Simulation summary

| compound | system | method | remark | result |
|---|---|---|---|---|
| bare tungsten(110) | reaction WCl5 → WCl4* + Cl* at a full inhibitor layer of (dimethylamino)trimethylsilane (bound by SiMe3(NMe2) → SiC5H14N* + ½ H2; 2.0 per nm²), 1.48 nm² cell, gas at 10 Pa | transition-state theory on optB88-vdW//r²SCAN+rVV10 | not checked against measurements; from a constrained structure, not a true saddle; the inhibitors move aside, over an unknown barrier; with estimated vibrations | Arrhenius E_a of the reaction from the adsorbed state at 400 °C 0.50 eV; lg(k/s⁻¹) for the reaction starting from the adsorbed state, 400 °C 9.5; log10 of the forward rate per site in s⁻¹ at 400 °C, ignoring the reverse reaction 4.0 |
| amorphous Ta2O5 surface with an OH density of 4.7 nm⁻² | reaction O-H* + Ru(acac)3 → O-Ru(acac)2* + Hacac (Ru(acac)3 = tris(acetylacetonato)ruthenium), 1.27 nm² cell, gas at 10 Pa | transition-state theory on HSE06-D3(BJ)//r²SCAN+rVV10 | r2SCAN+rVV10 missed its lab check on sticking probabilities; crowded by its periodic images; one patch of a glass that a learned potential made; the slab has a lower form | Arrhenius E_a of the reaction from the adsorbed state at 250 °C 1.76 eV; lg(k/s⁻¹) for the reaction starting from the adsorbed state, 250 °C -3.3; base-10 logarithm of the reverse rate coefficient in s⁻¹ at 250 °C -0.1; log10 of the reactive sticking coefficient at 250 °C -5.7 |